First-principles data

Compound & Symmetry & System & Theory & Remark & Dissociative chemisorption energy of NH$_{3}$ with fragments on neighbouring sites at the RPBE level [eV] \\
\hline
Sc5TiN6 & C2/m & (131) surface & RPBE & on (131), N next to Sc, H to N & 0.04 \\
Hf4ZrN5 & I4/m & (001) surface & RPBE & on (001), N next to Hf, H to N & 0.08 \\
TlHg$_{2}$Sr$_{3}$ & No. 65 & (010)-oriented surface & RPBE & on (010), N nearest to Sr, H to Hg & -0.52 \\